DFT results

| Crystal | Space group | System | Theory | Remark | Result |
|---|---|---|---|---|---|
| rutile SnO2 | P42/mnm | C on O's site, charge -1, spin 1/2, about C2v symmetry, nucleus: Sn with 6 O at 1.99 to 2.08 Å, 4.72 Å from the atom with the most spin | DD-PBE0 on HSE06 geometries | - | N↑ − N↓ in the atom's Voronoi cell -0.001 electrons |
| zinc-blende carborundum | - | Si vacancy (V_Si), 3C polytype, charge -1, spin 3/2, about Td symmetry, nucleus: Si with 4 C at 1.89 Å, 3.46 Å from the atom with the most spin, mean of 12 alike | DFT-HSE06 | - | N↑ − N↓ in the atom's Voronoi cell -0.001 electrons |
| β-trisilicon tetranitride | P6_3/m | Mn dopant on a Si site (Mn_Si), charge -1, spin 2, about Cs symmetry, nucleus: Si with 4 N at 1.70 to 1.74 Å, 2.99 Å from the atom with the most spin | DD-PBE0 on HSE06 geometries | - | N↑ − N↓ in the atom's Voronoi cell 0.006 electrons |
| diamond cubic Si | Fd-3m | Au on Si's site next to interstitial F, charge +1, spin 1/2, about Cs symmetry, nucleus: Si with 4 Si at 2.34 to 2.36 Å, 5.79 Å from the atom with the most spin | DFT-HSE06 | - | N↑ − N↓ in the atom's Voronoi cell 0.019 electrons; s-orbital spin population in the atom's PAW sphere 0.002 electrons; integrated p spin density inside the atomic PAW sphere 0.006 electrons; Nd↑ − Nd↓ in the atom's PAW sphere 0.001 electrons |
| zircon-type hafnium(IV) silicate | - | N dopant on an O site (N_O), charge +3, spin 1, about C1 symmetry, nucleus: Si with 4 O at 1.58 to 1.77 Å, 2.4 Å from the atom with the most spin | PBEsol on HSE06 geometries | this charge is never the stable one; a lower, rearranged state exists | N↑ − N↓ in the atom's Voronoi cell 0.023 electrons |
| carbon | Fd-3m | O-vacancy complex (V_C–O_C), charge -2, spin 1, about Cs symmetry, nucleus: C with 4 C at 1.53 to 1.55 Å, 2.43 Å from the atom with the most spin | r2SCAN on HSE06 geometries | - | N↑ − N↓ in the atom's Voronoi cell 0.030 electrons |
| zinc-blende Si0.5Ge0.5 | F-43m | O–H complex (O_i–H_i), an ordered alloy, charge 0, spin 1/2, about Cs symmetry, nucleus: Si with 4 Ge at 2.40 Å, 6.0 Å from the atom with the most spin, mean of 2 alike | r2SCAN on HSE06 geometries | this charge is never the stable one | N↑ − N↓ in the atom's Voronoi cell 0.018 electrons |
| alpha-quartz SiO2 | P3221 | Fe on Si's site, charge 0, spin 2, about C2 symmetry, nucleus: Fe with 4 O at 1.74 to 1.76 Å, part of the defect and with the most spin | DFT-HSE06 | - | N↑ − N↓ in the atom's Voronoi cell 3.460 electrons; s-orbital spin population in the atom's PAW sphere 0.014 electrons; integrated p spin density inside the atomic PAW sphere 0.063 electrons; Nd↑ − Nd↓ in the atom's PAW sphere 3.340 electrons |
| baddeleyite (zirconium(IV) oxide) | - | Fe dopant on a Zr site (Fe_Zr), charge +2, spin 3, about C1 symmetry, nucleus: Zr with 7 O at 2.04 to 2.28 Å, 3.13 Å from the atom with the most spin | PBEsol on HSE06 geometries | not a gapped ground state in this method | N↑ − N↓ in the atom's Voronoi cell 0.003 electrons |
| monoclinic hafnium(IV) oxide | - | Mo in an interstitial position (Mo_i), charge +1, spin 1/2, about C1 symmetry, nucleus: Mo with 6 O at 2.10 to 2.23 Å and 3 Hf at 2.58 to 2.70 Å, part of the defect and with the most spin | DFT-HSE06 | - | N↑ − N↓ in the atom's Voronoi cell 0.782 electrons; s-orbital spin population in the atom's PAW sphere 0.009 electrons; Nd↑ − Nd↓ in the atom's PAW sphere 0.656 electrons; f-electron spin density integrated over the atomic PAW sphere 0.001 electrons |
| ordered Hf0.5Zr0.5O2 | Pc | La dopant on a Zr site (La_Zr), polar orthorhombic phase, Hf and Zr in alternate (001) planes, charge +1, spin 1, about C1 symmetry, nucleus: Hf with 7 O at 2.02 to 2.31 Å, 5.14 Å from the atom with the most spin | DD-PBE0 on HSE06 geometries | a lower, rearranged state exists; the defect's images may have set the spin's place | N↑ − N↓ in the atom's Voronoi cell -0.011 electrons |
| indium monophosphide | - | In vacancy (V_In), charge 0, spin 1/2, about Cs symmetry, nucleus: In with 4 P at 2.55 to 2.56 Å, 4.33 Å from the atom with the most spin | DD-PBE0 on HSE06 geometries | a lower, rearranged state exists; the state is in doubt | N↑ − N↓ in the atom's Voronoi cell 0.017 electrons |